Simulation summary

Task: estimate the PBE+D3(BJ) result for AlIn2PAs2 in Cm (remark: doubtful: it includes the strain energy of another functional's geometry).
Answer: formation energy -0.3 eV per atom

Task: estimate the WC result for HgCdRb2F6 in Fm-3m.
Answer: formation energy -2.2 eV per atom

Task: estimate the PBE result for trisodium antimonate in P2/c.
Answer: formation energy -1.7 eV per atom
In experiments on Na3SbO4 (phase not stated), the formation enthalpy is -352 kcal/mol, or -1.91 eV/atom (298 K).

Task: estimate the SevenNet-0+D3(BJ) (machine-learned potential) result for Cd4ZnMgO6 in C2.
Answer: formation energy -1.4 eV per atom

Q: What does LDA give for MoWSe4 in C2/m (remark: doubtful: it includes the strain energy of another functional's geometry)?
A: The formation energy is -0.6 eV per atom.

Q: What does PBEsol give for GaInS2Te in Imm2?
A: The formation energy is -0.5 eV per atom.

Task: estimate the PET-OMAD-S (machine-learned potential) result for Ga3InSb4 in Amm2.
Answer: formation energy -0.1 eV per atom

Task: estimate the PBEsol result for Ru2N in R-3m.
Answer: formation energy 0.4 eV per atom

Q: What does PBE+D3(BJ) give for In4S3Te3 in Cm?
A: The formation energy is -0.4 eV per atom.

Q: What does SevenNet-l3i5 (machine-learned potential) give for β-antimony dioxide in C2/c?
A: The formation energy is -1.4 eV per atom.
Experiment gives Sb2O4 (orthorhombic, Pna21) a formation enthalpy of -214 kcal/mol (298 K).

Task: estimate the PET-OMat-S (machine-learned potential) result for Sn2GeSi in P3m1.
Answer: formation energy 0.2 eV per atom

Q: What does PET-MAD-S 1.6+D3(BJ) (machine-learned potential) give for Pb3SiGe2C6 in P31m?
A: The formation energy is 1.0 eV per atom.

Task: estimate the PBE+D3(BJ) result for a sheet of Bi2InSbS2Te4 in Pm (1 layer).
Answer: formation energy -0.2 eV per atom

Q: What does LDA give for Ti2CTe2 in I4/mmm (remark: doubtful: it includes the strain energy of another functional's geometry)?
A: The formation energy is -0.4 eV per atom.

Q: What does r2SCAN give for GaAlZrHf5N2 in Cm (remark: doubtful: it includes the strain energy of another functional's geometry)?
A: The formation energy is -1.1 eV per atom.

Q: What does PBEsol give for Cu2Au3Pd2Si3 in P2/m?
A: The formation energy is -0.2 eV per atom.